Computed values

- low-density a-InGaZnO<sub>4</sub> (ρ = 5.53 g/cm³), Ga atom (neighbours O at 1.83, 1.84 and 1.86 Å; nearest metal In at 2.94 Å; 1.67 Å from the defect) with the most spin in its sphere at an O vacancy (charge +1; the missing O was bonded to 2 In, 1 Ga and 1 Zn; nearest metals Ga at 1.7 Å, Zn at 2.0 Å, In at 2.5 Å, In at 2.9 Å and Ga at 3.2 Å): HSE06 on r2SCAN geometries (remark: a learned potential made the glass; this form is never the stable one in HSE06) net s spin on the atom (in its PAW sphere) 0.074 electrons, net p spin on the atom (in its PAW sphere) 0.085 electrons, net d spin on the atom (in its PAW sphere) 0.016 electrons